Simulation summary

Formula & Symmetry & System & Theory & Remark & Surface energy per unit area [J m⁻²] & experiment \\
\hline
ZnIn2SnP4 & I-4 & (102) surface & r²SCAN & - & 0.8 & - \\
AsTeBr & C2/m & (40-1) slab & r2SCAN+rVV10 & - & 0.3 & - \\
Na4FeAl3O8 & P1 & (011) surface & r²SCAN & may be polar & 1.3 & - \\
Cs$_3$AuPb$_4$ & Pmmn & (010) slab & r²SCAN & - & 0.2 & - \\
EuGe2-type CaSi2 & P-3m1 & (10-11) surface & r²SCAN & - & 0.8 & - \\
GeTe & Pnma & (001) slab & r2SCAN+rVV10 & - & 0.3 & - \\
HfSi2O6 & C2/c & (100) surface & r²SCAN & - & 1.1 & - \\
AgInI$_4$ & I-4 & (001) slab & r2SCAN+rVV10 & - & 0.2 & - \\
ordered BeSn$_{0.5}$Ge$_{0.5}$P$_2$ & I-4 & (116) slab & r²SCAN & - & 1.1 & - \\
YFe3Al9 & C2/m & (001) surface & r²SCAN & - & 1.6 & - \\
Sr$_3$MgO$_4$ & Amm2 & (211) slab & r²SCAN & - & 0.8 & - \\
Ti$_5$TaC$_6$ & C2/m & (131) slab & r²SCAN & - & 1.7 & - \\
Ca$_2$NI & R-3m & (10-17) slab & r2SCAN+rVV10 & - & 0.5 & - \\
Y$_3$Ni$_2$Zn$_9$ & Immm & (100) slab, without spin polarization & r²SCAN & - & 1.3 & - \\
SiPN3 & Pmn21 & (101) surface & r²SCAN & may be polar & 1.5 & - \\
Ti$_2$VO$_4$ & Fdd2 & (211) slab & r²SCAN & - & 1.6 & - \\
Sc$_6$MgNi$_2$ & Immm & (100) slab, without spin polarization & r²SCAN & - & 1.2 & - \\
Ba$_4$In$_6$O$_{13}$ & Iba2 & (001) slab & r²SCAN & perhaps lowered by a distortion & 1.1 & - \\
ordered Hf$_{0.5}$Ti$_{0.5}$Ru & P4/mmm & (103) slab & r²SCAN & - & 2.8 & - \\
CaFeSi2O6 & C2/c & (001) surface & r²SCAN & perhaps lowered by a distortion & 1.1 & - \\
Sc3Ag4Al4 & Immm & (101) surface & r²SCAN & - & 1.3 & - \\
α-Si$_3$N$_4$ & - & (10-10) slab & r²SCAN & may be polar & 2.9 & Si3N4 (phase not stated): mean surface energy 1.8 J/m² (powder, clean, not oxidised) \\
Li$_2$AgF$_6$ & P4$_2$/mnm & (101) slab & r²SCAN & - & 0.3 & - \\
SiClF3 & P21 & (010) surface & r2SCAN+rVV10 & - & 0.1 & - \\